| Crystal | Symmetry | Functional | Result | measured |
|---|---|---|---|---|
| trigonal YScO₃ (yttrium orthoscandate) | P3m1 | DFT (PBE) | density ρ 4.794 g/cm3; mean NN distance 2.172 Å; unit-cell edge length a 3.543 Å; c-axis lattice parameter 5.795 Å; mean Y-site bond distance (CN = 6) 2.312 Å | YScO3 (perovskite, Pnma): density 4.931 g/cm³ (from unit-cell volume) |
| tetragonal ZrGeSi₂Se₈ | I4̄ | DFT (PBEsol) | density ρ 5.390 g/cm3; mean NN distance 2.384 Å; unit-cell edge length a 6.065 Å; c-axis lattice parameter 14.27 Å; Se-site bond distance averaged over the first neighbor shell 2.320 Å | - |
| hexagonal ordered Ca₀.₅Ba₀.₅H₂ | P6̄m2 | DFT (LDA) | density ρ 3.739 g/cm3; mean NN distance 2.430 Å; unit-cell edge length a 4.084 Å; c-axis lattice parameter 5.578 Å; mean Ba-site bond distance (CN = 3) 2.358 Å | - |
| cubic BaSrTbTaO₆ | F4̄3m | DFT (PBE) | density ρ 7.134 g/cm3; mean NN distance 2.229 Å; unit-cell edge length a 8.505 Å; mean Tb-site bond distance (CN = 6) 2.249 Å | - |